hybrid DFT (HSE06) gives RbNd2CuS4 (Cmcm) (remark: 4f levels left out) a calculated energy gap of 1.8 eV.
r2SCAN+rVV10 predicts that Bi2MgTiO6 (P21/c) has a hole self-trapping energy of 0.15 eV and a position of the hole polaron level relative to the valence band edge of 0.91 eV.